Calculations on Mg$_{4}$ZrHfO$_{8}$ (space group C2/m, monoclinic) with PBE yield an average electron effective mass of 1.20 m0.
With r2SCAN, we obtain for AgCu$_{2}$Al (space group F$\bar{4}$3m, cubic) a DOS near E$_{F}$ (about ±0.2 eV) of 0.258 states/eV per atom and a Fermi velocity averaged over the Fermi surface of 12.92 10⁵ m/s.